Computed values

formula, theory, remark, result
Fd-3m Si(100) on P4/nmm SmSF(001), r2SCAN+rVV10 with HSE06 band edges, 4f levels left out, VBM of Si relative to SmSF 1.90 eV; CBM of Si relative to SmSF 0.98 eV
cubic Cu3TaS4(110)/cubic AlAs(110) stack, r2SCAN+rVV10 with HSE06 band edges, -, VBM of Cu3TaS4 relative to AlAs -0.41 eV; CBM of Cu3TaS4 relative to AlAs 0.46 eV
Pnma BiF3(100) on Pnma GaO2H(100), r2SCAN+rVV10 with HSE06 band edges, -, VBM of BiF3 relative to GaO2H -0.41 eV
rhombohedral RhF3(0001)/orthorhombic As2O5(101) stack, r2SCAN+rVV10 with HSE06 band edges, -, VBM of RhF3 relative to As2O5 1.59 eV; CBM of RhF3 relative to As2O5 1.00 eV